[DFT-HSE06] H2LiO8P2V (space group #18): calculated band gap = 3.09 eV
[DFT-HSE06] CuC10N2H6I4Br2 (space group #2): calculated band gap = 2.47 eV
[DFT-r2SCAN] AsLaNiO (space group #129): calculated band gap = 0.00 eV; vs experiment: band gap 0 eV (ZrCuSiAs type, a metal, no gap)
[DFT-HSE06] N2TiZr (space group #141): calculated band gap = 0.00 eV
[GW (G0W0 from r2SCAN)] alpha-germanium monoselenide (space group #62): calculated band gap = 1.53 eV; vs experiment: band gap 1.08 eV (indirect)
[DFT-HSE06] CaF6NiRb2 (space group #225): calculated band gap = 6.67 eV
[DFT-HSE06] GaIrMnTa (space group #216): calculated band gap = 0.91 eV
[DFT-HSE06] N6ScTi4 (space group #63): calculated band gap = 0.00 eV
[DFT-r2SCAN] AuK3O2 (space group #136): calculated band gap = 2.62 eV
[DFT-HSE06] Na2S6Sr2U (space group #12): calculated band gap = 2.34 eV
[DFT-HSE06] CoCd4Po5 (space group I-4): calculated band gap = 0.73 eV
[DFT-r2SCAN] Gd2NCl3 (space group Pbcn): calculated band gap = 3.63 eV